Crystal & Space group & System & Functional & Remark & Substitutional energy [eV] \\
\hline
LaIrAl$_6$ & P4/mmm & zirconium replacing lanthanum ($\mathrm{Zr_{La}}$), 1 in 4 & DFT (PBEsol) & - & 1.60 \\
BaCu2Al3 & Cmcm & Zn substituting for Cu, 1 in 8 & hybrid DFT (HSE06) & - & 0.30 \\
Zr$_2$NbPt$_9$ & P4/mmm & iron replacing platinum ($\mathrm{Fe_{Pt}}$) (site 2 of 4), 1 in 18 & MACE-MPA-0 (machine-learned potential) & - & 1.17 \\
VSe & Cmcm & sodium replacing vanadium ($\mathrm{Na_{V}}$), 1 in 16 & MACE-MPA-0 (machine-learned potential) & doubtful: it relaxed to a cell whose proportions differ from the given one's by over 8% & -1.43 \\
Sc$_2$AgGa & P4/mmm & tin replacing gallium ($\mathrm{Sn_{Ga}}$), 1 in 8 & DFT (r2SCAN) & - & 0.20 \\
ScZrN$_2$ & R-3m & oxygen replacing nitrogen ($\mathrm{O_{N}}$), 1 in 14 & SevenNet-0 (machine-learned potential) & - & -2.08 \\
fergusonite LuNbO$_4$ & - & lanthanum replacing lutetium ($\mathrm{La_{Lu}}$), 1 in 4 & DFT (PBEsol) & - & 0.28 \\
RuPdGeSi & Pmn2$_1$ & zinc replacing silicon ($\mathrm{Zn_{Si}}$), 1 in 8 & DFT (LDA) & doubtful: it includes the strain energy of another functional's geometry & 1.45 \\